Computed values

Crystal & Case & Functional & Remark & k$_B$ T² d ln k/dT for the reaction from the adsorbed state at 250 °C [eV] & log k (base 10, k in s⁻¹) for the surface reaction from the adsorbed state at 250 °C & log10(k$_{rev}$/s⁻¹) at 250 °C & log10 γ (γ = reaction probability per collision) at 250 °C \\
\hline
β-Si$_3$N$_4$(0001) with mixed OH/NH termination (6.0 and 6.0 groups per nm², respectively) & reaction O-H* + Ru(EtCp)2 → O-Ru(EtCp)* + EtCpH (Ru(EtCp)2 = bis(ethylcyclopentadienyl)ruthenium) at a full inhibitor layer of (dimethylamino)trimethylsilane (bound by SiMe3(NMe2) + H* → SiC3H9* + C2H7N; 2.0 per nm²), less one molecule per cell,, surface cell area 1.50 nm², p = 10 Pa & transition-state theory on ωB97M-V//r2SCAN+rVV10 & not checked against measurements; from a constrained structure, not a true saddle; the slab has a lower form; with estimated vibrations & 1.62 & -2.4 & 12.2 & -16.7 \\